DFT results

CH2C(O)CHC(CH)O adsorbed on Ru(0001) precovered with 3.9 O per nm², 1.02 nm² cell by rev-vdW-DF2 (remark: this method missed its lab check on clean surfaces) => formation energy E_f with respect to gaseous CH₄, H₂O and H₂ 5.47 eV, E_ads − E_ads(clean surface), positive if weaker 0.78 eV
Ta(CH₃NCH₂)(N(CH₃)₂)/TaSi₂(101̄2) (Si-terminated) by RPBE//rev-vdW-DF2 (remark: the same calculation in rev-vdW-DF2 missed its lab check) => formation energy referenced to solid Ta and gas-phase CH₄, NH₃ and H₂ 3.96 eV